NH2NH adsorbed on Ir(211) already carrying 9.1 NH adsorbates per square nanometre, supercell area of 1.09 nm² by rev-vdW-DF2 (remark: the layer rearranges into a higher form than its reference, and a lower one may exist) => closest N(ads)–Ir(surf) contact 2.05 angstrom, N–H bond distance in the adsorbate 1.03 angstrom, N–N bond length in the adsorbate 1.44 angstrom